TiFeIrZn [F-43m] by MS-B86bl => magnetization M 0.22 μ_B/atom
NaLiTe [Pnma] by HISS => calculated E_g (direct) 3.597 eV
Mg4BiAsN6 [Cm] by DFT-PBEsol => minimum optical phonon frequency ω_min at the Γ point (imaginary modes negative) 128.9 cm⁻¹
NbTiFe [Imma] by rMS-RPBEl (remark: doubtful: it relaxed to a cell whose proportions differ from the given one's by over 8%) => calculated band gap E_g 0.00 eV
Y3Sc2In2N7 [I4/mmm] by DFT-r2SCAN => hole effective mass m_h* harmonically averaged over directions 0.404 m_0
AgZnPO4 [I-4], biaxial ε_∥ = -1.6%, (001) plane by DFT-PBEsol => strain energy per atom 1.246 meV per atom, mean biaxial stress (tension positive) -0.787 GPa
Sr2CaSe3 [P-3m1] by PET-OMAD-S (machine-learned potential) => polycrystalline shear modulus in the Voigt-Reuss-Hill approximation 28.46 GPa, Hill Young's modulus E_H 70.66 GPa, second-order elastic constant C11 81.45 GPa, second-order elastic constant C12 24.30 GPa, second-order elastic constant C13 31.38 GPa, second-order elastic constant C33 73.01 GPa
W2IrPt [Pmm2] by DFT-PBEsol => bulk elastic modulus 347 GPa
InAl7N5As2P [Pm] by MACE-MPA-0 (machine-learned potential) => E_form -0.68 eV/atom
Cs2Li2HfSe4 [C222] by DFT-PBEsol => E_form -1.32 eV/atom
PtAg3 [Pm-3m], uniaxial strain ε = +2% along [111] by r2SCAN+SOC => average DOS within approximately ±0.2 eV of the Fermi level 0.297 states/eV per atom, avg. Fermi velocity v_F 9.035 10⁵ m/s, strain energy per atom 3.009 meV per atom, axial stress under uniaxial loading (tensile positive) 2.917 GPa
Li4Mg2ZnCdAs4 [I-42m] by DFT (LDA) => effective mass of electrons 0.10 m_0
Al3N2Sb [P3m1], at the lattice parameters of Al3N2As by DFT-HSE06 => minimum optical phonon frequency ω_min at the Γ point (imaginary modes negative) 54.19 cm⁻¹
InGaAlSb3 [Cc] by HISS => calculated band gap E_g 1.50 eV
Sc2O2S [P-3m1] by SevenNet-0 (machine-learned potential) => bulk elastic modulus 137 GPa
K4Na2AsBi [P-6m2] by DFT-PBEsol => minimum optical phonon frequency ω_min at the Γ point (imaginary modes negative) 41.64 cm⁻¹
Hf2Co3Al [Cmmm] by PET-OMat-S (machine-learned potential) => bulk elastic modulus 151 GPa
NaRa2O6I [Fm-3m] by DFT-HSE06 => bulk elastic modulus 79 GPa
MgPbP2O8 [C2/m], on the lattice of MgSnP2O8 by HSE06+BSE => binding energy E_b of the lowest-energy direct exciton 0.713 eV
SrMgAsH [P3m1] by DFT-PBEsol (remark: doubtful: it relaxed to a cell whose proportions differ from the given one's by over 8%; without LO-TO splitting) => highest optical phonon frequency at Γ 785 cm⁻¹
KGeP [R3m] by r2SCAN+rVV10 => volume 24.8 Å^3/atom
K2MgTe2 [Ibam] by DFT-r2SCAN => effective mass of electrons 0.26 m_0
AlSiS3 [P-31m], at the lattice parameters of InSiS3 by DD-RSH-CAM => calculated band gap E_g 3.08 eV
Ga2AlB2Sb5 [Cm] by MACE-MPA-0 (machine-learned potential) (remark: without LO-TO splitting) => highest optical phonon frequency at Γ 431 cm⁻¹
B2 CoHf, at the lattice parameters of CoIn by MACE-MPA-0 (machine-learned potential) (remark: without LO-TO splitting) => highest optical phonon frequency at Γ 142 cm⁻¹
K2AgRhF6 [Fm-3m] by r2SCAN+D3(BJ) => relative permittivity ε_r (electronic contribution, averaged over directions) 3.219, directionally averaged long-wavelength refractive index 1.794, birefringence Δn (n_e − n_o) 0.000
InAlS2 [Pnma] by DFT-PBEsol => hole effective mass m_h* harmonically averaged over directions 0.528 m_0, polycrystalline shear modulus in the Voigt-Reuss-Hill approximation 13.78 GPa, Hill Young's modulus E_H 34.40 GPa, Poisson's ratio (Hill) 0.248, polycrystalline longitudinal sound velocity 3.325 km/s
SrRhZn [P4/nmm] by optB88-vdW => average DOS within approximately ±0.2 eV of the Fermi level 0.510 states/eV per atom
Ti3Ir2AuGa2Al [Amm2] by DFT-PBEsol (remark: without LO-TO splitting) => highest optical phonon frequency at Γ 365 cm⁻¹
Pb4As2ClBr [P2/m] by DFT-r2SCAN => mean bond length between the Pb site and its 6 nearest neighbours 3.122 Å
MoSi5Sn6 [P3m1] by WC => average DOS within approximately ±0.4 eV of the Fermi level 0.264 states/eV per atom, degree of spin polarisation around E_F 17.07 %, largest on-site spin moment 1.706 Bohr magnetons
LiPtAl2 [Fm-3m] by DFT-HSE06 => average DOS within approximately ±0.2 eV of the Fermi level 0.207 states/eV per atom, avg. Fermi velocity v_F 11.54 10⁵ m/s